Calculated properties

Q: What does ωB97M(2) with measured sublimation enthalpies and rev-vdW-DF2's formation energy of the solid give for the reaction of gaseous PtF6 with 5/2 SiH3N(CH3)2(g) to give solid PtSi, 3/2 SiF4(g), 5/2 HN(CH3)2(g) and 5/2 H2(g) (remark: the same calculation in ωB97M-V missed its lab check)?
A: The reaction enthalpy at 298 K is -19.41 eV.

Q: What does ωB97M-V//ωB97X-D3(BJ) give for the gas-phase dissociative ionization e⁻ + Rh(SiH3)(CO)4 → Rh(CO)4 + SiH3⁺ + 2 e⁻ (remark: not checked against measurements)?
A: The thermochemical threshold energy at 0 K is 10.72 eV.

Q: What does rev-vdW-DF2 give for a rhodium film strained to the in-plane lattice constant of monolayer MoS2 (remark: the same calculation in r2SCAN+rVV10 missed its lab check on wetting)?
A: The energy per atom to add monolayer 1 from the unstrained bulk metal (negative if it wets) is 1.79 eV, the energy per atom to add monolayer 2 from the unstrained bulk metal is 0.92 eV, the energy per atom to add monolayer 3 from the unstrained bulk metal is 0.50 eV, the change in surface energy from the first monolayer, against the bulk metal is 3.29 J/m² and the binding energy per atom of the first monolayer against free atoms (positive if bound) is 4.32 eV.

Task: estimate the LDA on r2SCAN+rVV10 geometries result for a free-standing (001) film of 2 cation layers cut from tetragonal (P42/nmc) Hf0.5Zr0.5O2 (indexed on a 3.6 × 3.6 × 5.2 Å cell, Hf and Zr in alternate planes, with 2 × (O replaced by 2 F) on each face per 26 Å² cell) (remark: not checked against measurements).
Answer: energy of the crystal that it was cut from relative to the bulk monoclinic (P21/c) phase 84.5 meV per cation

Q: What does scalar-relativistic r2SCAN give for the rubidium–bismuth neutral-atom pair in isolation (lowest electronic state found, relative to the separate atoms) (remark: not checked against measurements; lacks spin-orbit coupling, which matters here)?
A: The interaction energy (3 Å apart) is -0.650 eV.

Q: What does r2SCAN+rVV10 give for the reaction HfI4 → HfI3* + I* on clean molybdenum (110) surface (1.12 nm² cell) (remark: not checked against measurements; the path is probably at a poor site)?
A: The reaction energy (from the separated reactants to the adsorbed products, with the surface annealed) is -5.37 eV.

Q: What does optB88-vdW//rev-vdW-DF2 give for the elementary step Rh(CH2CHCH2)3* → Rh(CH2CHCH2)2(CH2CHCH)* + H* on NH-covered Rh(111) with 5.7 preadsorbed NH per nm² (1.57 nm² cell) (remark: the same calculation in rev-vdW-DF2 missed its lab check on clean surfaces' barriers; the barrier may be too low, as DFT didn't follow the whole path; any barrier to entering the layer is left out; DFT didn't follow the whole path)?
A: The energy of the transition state relative to the gas-phase reactant is 0.16 eV.

Q: What does LDA give for Hf0.5Zr0.5O2 in the polar orthorhombic Pca2_1 structure with Gd replacing 12.5% and Ti replacing 6.25% of the cations, charge-balanced by vacancies on 3.12% of the O sites (stress-free, one quasi-random Hf13Zr13Gd4Ti2O62 cell, single domain, axis 1 the long one and 3 along the polarization as counted from fluorite) (remark: not checked against measurements; the polar phase is strongly distorted)?
A: The piezoelectric constant e33 is -0.79 C/m², the piezoelectric constant e31 is -0.32 C/m², the piezoelectric constant e32 is -0.58 C/m², the piezoelectric constant e15 is 0.08 C/m² and the piezoelectric constant e24 is 0.76 C/m².

Task: estimate the PBEsol result for a cluster of 3 Al atoms on the clean Ta termination of θ-TaN(0001) (lowest heaped or upright form).
Answer: shortest Al-Al distance within the cluster 2.61 Å, shortest distance to a surface Ta atom 2.59 Å, net Bader charge on the cluster 0.40 e, net Hirshfeld spin moment on the cluster 0.0 μB and adhesion energy against the free cluster frozen in this shape (positive if bound) 6.51 eV

Q: What does rev-vdW-DF2 with HSE06 band edges give for a Nb dopant on a Sn site in tetragonal rutile SnO2 (with the pure elements as reservoirs) (remark: not checked against measurements)?
A: The formation energy with Fermi level in mid gap is -4.44 eV and the most stable charge with Fermi level in mid gap is 1 e.

Q: What does ωB97X-D3(BJ) give for gaseous Co(CO)(NO)(CNMe)⁺ (doublet, cation of: carbonyl(methyl isocyanide)(nitrosyl)cobalt)?
A: The zero-point energy is 1.707 eV.

Q: What does transition-state theory on optB88-vdW//r2SCAN+rVV10 give for pentakis(dimethylamido)tantalum adsorbed on a full inhibitor layer of acetylacetone (enol) (bound by Hacac → C5H7O2* + ½ H2; 2.7 per nm²) on bare W(110) (1.48 nm² cell) (remark: not checked against measurements; with estimated vibrations)?
A: The Arrhenius activation energy of molecular desorption (250 °C) is 0.88 eV, the log10 of the rate constant of molecular desorption in s⁻¹ (150 °C) is 9.2, the log10 of the rate constant of molecular desorption in s⁻¹ (250 °C) is 11.2 and the log10 of the rate constant of molecular desorption in s⁻¹ (350 °C) is 12.5.

Task: estimate the r2SCAN+rVV10 result for the reaction WF6 → WF5* + F* at a full inhibitor layer of aniline (bound by aniline → C6H6N* + ½ H2; 4.5 per nm²) on bare TiN(100) (1.78 nm² cell) (remark: not checked against measurements; other bonds change too).
Answer: reaction energy (from the separated reactants to the adsorbed products) -2.00 eV

Task: estimate the r2SCAN result for B at the Σ7 STGB (boundary plane (21-30), tilt axis [0001]) in hcp Ru (interstitial, 3.28 solute atoms per nm²) (remark: the solute changed the boundary's structure).
Answer: shortest B-Ru distance 2.07 Å, Bader charge of the B solute -0.14 e and expansion normal to the boundary, relative to the clean one 0.12 Å

Task: estimate the optB88-vdW//rev-vdW-DF2 result for the reaction BHN(C(CH3)(NCH3))(CH3)* → BN(C(CH3)(NCH3))(CH3)* + H* on Ir(111) (remark: the same calculation in rev-vdW-DF2 missed its lab check).
Answer: activation barrier from the adsorbed reactant 0.00 eV

In the lab, GaN (P63mc) shows a defect level above the valence band of 0.113 eV (for Be, acceptor, -/0, Ga site, photoluminescence) and a defect level above the valence band of 1.1 eV (for Be, acceptor, approximate, from broad PL band assuming conduction band to acceptor recombination, photoluminescence).
Task: estimate the DD-r2SCAN result for a Be dopant on a Ga site in wurtzite GaN (P6_3mc, hexagonal) (net spin 1 μB at charge 0 and 0 μB at charge -1) (remark: this level is far from its measurements).
Answer: transition level above valence band (0/-1) 0.73 eV and transition level below conduction band (0/-1) 2.96 eV

Q: What does LAK on r2SCAN geometries give for an O atom (bonded to 2 In and 1 Ga; 2.77 Å from the defect) at interstitial H (charge -1; as H on metal; nearest metals Zn at 1.6 Å, In at 2.1 Å, Ga at 2.7 Å, Zn at 2.8 Å and In at 3.2 Å) in amorphous multicomponent oxide with In, Ga and Zn cations in a mole ratio of 2:1:1 (remark: such values missed their lab check; a learned potential made the glass; usually not the lowest form at this charge)?
A: The quadrupole coupling C_Q of ¹⁷O is 3.90 MHz.

Q: What does scalar-relativistic LDA give for the arsenic–indium neutral-atom pair in isolation (lowest electronic state found, relative to the separate atoms) (remark: not checked against measurements)?
A: The interaction energy (0.3 Å apart) is 9782.2 eV, the interaction energy (0.35 Å apart) is 6583.6 eV, the interaction energy (0.4 Å apart) is 4650.5 eV, the interaction energy (0.45 Å apart) is 3294.6 eV, the interaction energy (0.5 Å apart) is 2349.3 eV and the interaction energy (0.6 Å apart) is 1294.8 eV.

Task: estimate the HSE06 (partly with r2SCAN force constants) + T-matrix and Boltzmann transport result for Hf on Ge's site in diamond-cubic Ge (Fd-3m) (neutral, Hf relaxed off the site, like an interstitial beside a vacancy, 1e20 defects/cm³) (remark: the same calculation in r2SCAN missed its lab check; rough, as its electronic state depends on the k-points).
Answer: mean phonon-defect scattering rate (0.5 THz) 0.85 ns⁻¹, mean phonon-defect scattering rate (1 THz) 88 ns⁻¹, mean phonon-defect scattering rate (1.5 THz) 100 ns⁻¹, mean phonon-defect scattering rate (2 THz) 98 ns⁻¹, mean phonon-defect scattering rate (3 THz) 150 ns⁻¹ and mean phonon-defect scattering rate (4 THz) 170 ns⁻¹

Q: What does r2SCAN with semicore states give for an O atom (bonded to 3 Ga at 1.85 to 1.89 Å) in amorphous multicomponent oxide with In, Ga and Zn cations in a mole ratio of 1:4:1 (defect-free, quenched sample 1) (remark: such values missed their lab check; a learned potential made the glass)?
A: The quadrupole coupling C_Q of ¹⁷O is 4.95 MHz.

Q: What does r2SCAN give for an O atom (bonded to 1 Ga and 2 Zn; 3.87 Å from the defect) at interstitial H (charge +1; as a hydroxyl; nearest metals Zn at 2.3 Å, In at 2.6 Å, In at 2.7 Å, In at 2.7 Å and Zn at 3.0 Å) in amorphous multicomponent oxide with In, Ga and Zn cations in a mole ratio of 5:1:3 (remark: not checked against measurements; a learned potential made the glass; without the cell's charged background, about 0.2 eV higher per unit of positive charge; with the core hole its sign may differ)?
A: The initial-state O 1s binding-energy shift (relative to its element's mean in the defect-free film) is 0.75 eV and the initial-state O 1s binding-energy shift (relative to the same atom without the defect) is 0.07 eV.

Task: estimate the transition-state theory on rev-vdW-DF2//r2SCAN+rVV10 result for the reaction O-Hf(NEtMe)3* + H2 → O-HfH(NEtMe)2* + HNEtMe (co-reactant's ligand exchange; following O-H* + Hf(NEtMe)4 → O-Hf(NEtMe)3* + HNEtMe; the grafted Hf is bonded to one O and one OH of the surface) on SiO2(101) surface (α-cristobalite) bearing 4.9 OH/nm² as single silanols (1.63 nm² cell) (remark: r2SCAN+rVV10 missed its lab check on barriers; a lower path may exist; the products lie above the transition state).
Answer: log10 of the rate of crossing the barrier in s⁻¹ (from the gas at 1 Torr, per free site, 100 °C) -10.8, log10 of the rate of crossing the barrier in s⁻¹ (from the gas at 1 Torr, per free site, 200 °C) -7.7, log10 of the rate of crossing the barrier in s⁻¹ (from the gas at 1 Torr, per free site, 300 °C) -5.8 and log10 of the rate of crossing the barrier in s⁻¹ (from the gas at 1 Torr, per free site, 400 °C) -4.4

Q: What does HSE06 on r2SCAN geometries give for a Zn atom (bonded to 2 O; to 3 O without the defect; 2.26 Å from the defect) at an O vacancy (charge 0; the missing O was bonded to 1 In and 2 Zn; nearest metals In at 1.2 Å, Zn at 2.3 Å, Zn at 2.4 Å, In at 3.0 Å and Zn at 3.1 Å) in amorphous In-Ga-Zn oxide (In:Ga:Zn = 2:1:3) (remark: such values missed their lab check; a learned potential made the glass; includes a lasting rearrangement of the glass)?
A: The quadrupole coupling C_Q of ⁶⁷Zn is 46.7 MHz.

Task: estimate the HSE06 result for a vanadium dopant on a Hf site in monoclinic HfO2 (net spin 1 μB at charge 0 and 2 μB at charge -1).
Answer: mass-weighted displacement ΔQ between the charge states (0/-1) 2.05 amu^½ Å and largest displacement of an atom between the charge states (0/-1) 0.14 Å

Q: What does HSE06 on r2SCAN geometries give for an In atom (bonded to 5 O; 2.59 Å from the defect) at interstitial H (charge +1; as a hydroxyl; nearest metals In at 2.6 Å, In at 2.6 Å, In at 2.6 Å, In at 3.1 Å and In at 3.5 Å) in amorphous form of In2O3 (remark: such values missed their lab check, which had only other elements; a learned potential made the glass)?
A: The quadrupole coupling C_Q of ¹¹⁵In is 185 MHz.

Q: What does HSE06 give for H_i point defect near the interface of a-Al2O3 on a-InGa3Zn2O8 (0.6 Å into the amorphous Al2O3 from interface 1, bonded to 1 O at charge +1, bonded to 2 O at charge -1) (remark: one site in one model; a metastable level; the H stays a proton, with its electrons on the stack's own atoms; this method missed its lab check; includes rebonding)?
A: The vertical level above valence band of amorphous InGa3Zn2O8 (charge 0 to -1) is 3.14 eV, the relaxation energy after the vertical transition (charge 0 to -1) is 1.13 eV, the vertical level above valence band of amorphous InGa3Zn2O8 (charge -1 to 0) is 0.85 eV, the relaxation energy after the vertical transition (charge -1 to 0) is 1.15 eV and the mass-weighted displacement ΔQ between the charge states (0/-1) is 5.8 amu^½ Å.

Task: estimate the HSE06 ΔSCF on r2SCAN+rVV10 geometries result for a surface Mg atom (bonded to 5 O, and to F of the adsorbate; 2.2 Å below the adsorbate-free surface's top heavy atom) beside reacted CF2 (split into CO (with O from the slab, on Mg) and 2 × F (on Mg)) on bare MgO (100) substrate (coverage 0.71 per nm²) (remark: its lab check passed, but had no case like this; its calibration, in a metal, may not carry over; other products may be lower).
Answer: core-level Mg 2p3/2 binding energy (from the vacuum level of the adsorbate-free surface, calibrated to one measured line) 53.48 eV

Task: estimate the rev-vdW-DF2 result for the band of the bend of GeH bonded to two Si (mixed with the bend of H bonded to Ge and Si; the higher in wavenumber of 2 such; one mode per cell) at the reacting site after the step H* + H* → H2(g) (with both atoms from the first of two neighbouring top atoms that aren't dimerised (SiH-H and GeH-H); each site atom also has an outer H) on Si(001)-(2×1):H surface (2.4 nm² cell) (remark: not checked against measurements; the product may have lower forms).
Answer: infrared intensity (per cell, field normal to the surface) 0.0 km/mol

Task: estimate the transition-state theory on rev-vdW-DF2//r2SCAN+rVV10 result for the reaction O-H* + GaEt3 → O-GaEt2* + C2H6 (first ligand exchange) on hydroxylated (0001) surface of α-Al2O3 with a bridging OH density of 15.3 nm⁻² (1.37 nm² cell) (remark: r2SCAN+rVV10 missed its lab check on barriers; a higher saddle may lie on the way; a lower path may exist).
Answer: log10 of the rate constant of crossing the barrier in s⁻¹ (from the adsorbed state, 100 °C) -3.4, log10 of the rate constant of crossing the barrier in s⁻¹ (from the adsorbed state, 200 °C) 0.2, log10 of the rate constant of crossing the barrier in s⁻¹ (from the adsorbed state, 300 °C) 2.5 and log10 of the rate constant of crossing the barrier in s⁻¹ (from the adsorbed state, 400 °C) 4.1

Q: What does LAK on r2SCAN geometries give for an O atom (bonded to 1 In, 1 Ga and 2 Zn at 1.86 to 2.19 Å) in amorphous InGaZnO4 of low density (4.75 g/cm³) (defect-free, quenched sample 3) (remark: such values missed their lab check; a learned potential made the glass; the sign means little, as η is near 1)?
A: The quadrupole coupling C_Q of ¹⁷O is -1.72 MHz.

Task: estimate the rev-vdW-DF2 result for the C6H6 adlayer on the Si-terminated TiSi(210) surface (b < c < a) (0.97 nm² cell) (remark: not checked against measurements).
Answer: mean adsorption energy per adsorbate (negative if bound) (1.0 per nm²) -0.65 eV, mean adsorption energy per adsorbate (negative if bound) (2.1 per nm²) -0.65 eV, mean adsorption energy per adsorbate (negative if bound) (3.1 per nm²) -0.62 eV and mean adsorption energy per adsorbate (negative if bound) (4.1 per nm²) -0.62 eV

Task: estimate the rev-vdW-DF2 result for CH3CH(CH3)NCCH3 adsorbed on Si-terminated CoSi2(111) (remark: this method missed its lab check).
Answer: formation energy (against CH4(g), NH3(g) and H2(g)) 3.22 eV